Within r2SCAN, In4V5 (I4/mmm, No. 139) is found to have a formation energy from the elements of 0.18 eV atom⁻¹.

AlTi2O (P6_3/mmc, No. 194) was studied in PBEsol, where its formation energy from the elements equals -1.56 eV atom⁻¹.